First-principles data

Calculations on gaseous NbF5(NMe3)⁺ (doublet, in loosely held pieces, cation of: pentafluoro(trimethylamine)niobium) with ωB97X-D3(BJ) yield a shortest Nb-F distance of 1.824 Å and a Nb-N distance of 4.689 Å.